Calculated properties

## Fr₄ZnSb₂ (space group R-3m)
HISS+SOC results
remark: without LO-TO splitting
ω_max(Γ): 279 1/cm

## Nb₃WO₈ (space group Pm-3m), under uniaxial strain of +2.4% in the [111] direction, other dimensions fixed
DFT (PBEsol) results
lowest zone-center optical phonon frequency (negative if imaginary): -191.5 1/cm

## In₂S (indium(I) sulfide) (space group R-3m)
DFT (r2SCAN) results
remark: without LO-TO splitting
ω_max(Γ): 190 1/cm

## LaNb₂Ru₃ (space group P4/mmm), (100) in-plane biaxial strain of +1.6%
DFT (r2SCAN) results
remark: without LO-TO splitting
ω_max(Γ): 263 1/cm

## BaSrAuBi (space group F-43m)
DFT (r2SCAN) results
cell volume per atom: 34.1 Å³/atom

## In₅PAs₂Sb₂ (space group Imm2), shear strain of +1.2% between the [100] and [001] directions
hybrid DFT (HSE06) results
theoretical band gap: 0.30 eV

## CdHg₄SeTe₄ (space group R3m)
DFT (r2SCAN) results
theoretical band gap: 0.00 eV

## Sn₂Pb₃S₃Se₂ (space group R-3m)
DFT (PBEsol) results
theoretical band gap: 0.00 eV

## ScIrSi₃ (space group I4mm)
OFR2 results
cell volume per atom: 16.1 Å³/atom

## CsRb₂LaI₆ (space group R3)
hybrid DFT (HSE06) results
theoretical band gap: 4.79 eV

## TaNb₂Ag₆In₃ (space group Cmmm)
PET-OMAD-S (machine-learned potential) results
remark: doubtful: the cell isn't fully relaxed
bulk modulus K: 115 GPa

## SrNiSO6 (space group P312)
MACE-MPA-0 (machine-learned potential) results
cell volume per atom: 12.1 Å³/atom